DFT results

Calculations on Hf-for-Si substitution near the HfO2/Si(001) interface (2.7 Å into the Si from interface 2, the lower (001) face of Si against HfO2, at a site bonded to 4 Si) with TASK (remark: one site in one model; one charge is only metastable; includes a wider rearrangement of the stack; not converged with the cell's size; its depth differs with its charge) yield a (+2/+1) charge transition level above the Si VBM of -0.23 eV.